DFT results

Ni3BaGe2 (P63/mmc)
functional: r2SCAN
bare Drude plasma energy: 4.54 eV
smallest principal value of unscreened ħω_p: 1.86 eV
position of the lowest plasmon resonance: 12.29 eV
plasmonic quality factor −ε1/ε2 at 633 nm: 0.12
fraction of incident sunlight absorbed by an opaque specimen: 44 %
visible transmittance T_vis at a film thickness of 10 nm: 41 %

InYCa (P63/mmc)
functional: r2SCAN
bare Drude plasma energy: 1.68 eV
smallest principal value of unscreened ħω_p: 1.54 eV
position of the lowest plasmon resonance: 11.79 eV
plasmonic quality factor −ε1/ε2 at 633 nm: 0.43
fraction of incident sunlight absorbed by an opaque specimen: 45 %
visible transmittance T_vis at a film thickness of 10 nm: 34 %

Nb2TaTiC4 (P2/m)
functional: r2SCAN
bare Drude plasma energy: 6.49 eV
smallest principal value of unscreened ħω_p: 6.26 eV
position of the lowest plasmon resonance: 23.12 eV
plasmonic quality factor −ε1/ε2 at 633 nm: 0.02
fraction of incident sunlight absorbed by an opaque specimen: 42 %
visible transmittance T_vis at a film thickness of 10 nm: 45 %

Ni5InAl4 (P4/mmm)
functional: r2SCAN
bare Drude plasma energy: 6.63 eV
smallest principal value of unscreened ħω_p: 5.88 eV
position of the lowest plasmon resonance: 17.18 eV
fraction of incident sunlight absorbed by an opaque specimen: 39 %
visible transmittance T_vis at a film thickness of 10 nm: 35 %
energy width ΔE of the hyperbolic window: 0.00 eV